Sr2MnWO6 (P21/c), (001) surface, ending in 2 O over MnW, from the bulk band edges by r2SCAN+U => EA 2.95 eV
(001)-oriented rubidium indium diphosphate surface (P21/c), top layer half a plane of O, then O, from the bulk band edges by DFT-HSE06 => EA 2.45 eV
(100)-oriented SnSiF6 surface (Fm-3m), top layer F, then SnSiF4, from the bulk band edges by DFT-HSE06 => EA 2.78 eV
Cd5SeS4 (R3m), (01-120) surface, ending in Cd5SeS4 over Cd5SeS4, from the bulk band edges by r2SCAN+rVV10 => EA 4.83 eV
(11-1)-oriented Cu2InGaTe2Se2 surface (C2), top layer Cu, then Te, from the bulk band edges by DFT-HSE06 => EA 4.28 eV
(10-1)-oriented Cs2KRh(CN)6 surface (P21/c), top layer N, then CN and CN, from the bulk band edges by DFT-r2SCAN => EA 2.14 eV
(011)-oriented thallium tetrathiophosphate surface (Pnma), top layer S, then S, from the bulk band edges by DFT-HSE06 => EA 3.15 eV
(110)-oriented Sr4CaO5 surface (I4/m), top layer SrO, then SrO, from the bulk band edges by DFT-r2SCAN => EA 0.09 eV
(H3O)2ZrF6 (C2/c), (001) surface, ending in H over F (out of HF), half a plane of O, H (out of HF) and H, from the bulk band edges by r2SCAN+rVV10 => EA 2.57 eV
(110)-oriented C12H12HoNaO12 surface (C2221), top layer 2 H (out of H2O), then O (out of H2O) and H, from the bulk band edges by r2SCAN+rVV10 (remark: 4f levels left out) => EA 3.57 eV
SrYScTe4 (P2/m), (001) surface, ending in half a plane of Sr over 2 Te, from the bulk band edges by r2SCAN+rVV10 => EA 1.97 eV
(010)-oriented Ca2LaSbO6 surface (P21/c), top layer O, then O and O, from the bulk band edges by DFT-r2SCAN => EA 1.55 eV